Computed values

Formula	Symmetry	Case	lab value	Functional	Result
C₂HfSi	P6₃mc	-	-	PET-MAD-S 1.6+D3(BJ) (machine-learned potential)	bulk modulus K 166 GPa
GaAlN2	P3m1	P3m1 order with 50% unlike pairs	-	PET-OMAD-S+D3(BJ) (machine-learned potential)	mean atomic volume 10.7 Å³ per atom
zinc-blende AsGa	-	(001) plane strained biaxially by +3%	unstrained AsGa (F-43m): band gap 1.43 eV (bulk)	PBE+D3(BJ)	computed band gap 0.00 eV
C₂Ge₂HfSi₃	Cm	-	-	DFT (LDA)	mean atomic volume 14.3 Å³ per atom